HSE06 gives substitutional Zr on the C site in 4H-carborundum (Wyckoff 2a site, 4-fold coordinated by Si, mean neighbour distance 1.89 Å) a closest zirconium–carbon distance, charge state +4 of 2.34 Å, a Zr displacement from the ideal lattice site, charge state +4 of 1.07 Å, a closest zirconium–silicon distance, charge state +3 of 2.34 Å, a Zr displacement from the ideal lattice site, charge state +3 of 1.03 Å, a closest zirconium–silicon distance, charge state +2 of 2.32 Å and a Zr displacement from the ideal lattice site, charge state +2 of 0.95 Å.